Computed values

AlGaInN3 in P3m1, trigonal; PW91; formation energy -0.66 eV/atom
FeNiNaAs2 in I-4m2, tetragonal; DFT (PBE); formation energy -0.32 eV/atom
ZnTiO3 in Imma; DFT-LDA; formation energy -2.63 eV/atom [lab value: ZnTiO3 (R-3): formation enthalpy -309.1 kcal/mol, or -2.681 eV/atom (298 K)]
Pb2Pd in I4/mcm, tetragonal; DFT (PBE) (remark: doubtful: it includes the strain energy of another functional's geometry); formation energy -0.19 eV/atom
Sr2NbPbO6 in P4/mmm; MACE-MPA-0 (machine-learned potential); formation energy -2.37 eV/atom
ordered MoS0.5SeTe0.5 in P3m1, trigonal; PBE+D3(BJ); formation energy -0.63 eV/atom
Cd3SeTe2 in P-6m2, hexagonal; DFT (PBEsol); formation energy -0.25 eV/atom
ordered Sn0.25Ge0.25Si0.5O2 in Cmmm, orthorhombic; r2SCAN meta-GGA; formation energy -2.26 eV/atom
IrAuZn2Ge2 in R3m; DFT (PBEsol); formation energy -0.13 eV/atom
In3CuCo in P3m1, trigonal; DFT (PBE); formation energy 0.01 eV/atom
NiCo6Rh in Pm, monoclinic; DFT (PBE) (remark: doubtful: it includes the strain energy of another functional's geometry); formation energy 0.06 eV/atom
ordered W2Ga0.5Al0.5C in P-6m2, hexagonal; SCAN (remark: doubtful: it includes the strain energy of another functional's geometry); formation energy 0.12 eV/atom
Al2LuLaO6 in P4/mmm, tetragonal; RPBE; formation energy -3.01 eV/atom
ordered Cd0.6Zn0.4S in R3m, rhombohedral; PBE+SOC (remark: doubtful: it includes the strain energy of another functional's geometry); formation energy -0.67 eV/atom
In8P3As5 in Pm; PET-OMat-S+D3(BJ) (machine-learned potential); formation energy -0.17 eV/atom
GeO2 in I41/amd; DFT (PBEsol); formation energy -1.67 eV/atom [lab value: GeO2 (quartz type, P3121): formation enthalpy -131.7 kcal/mol]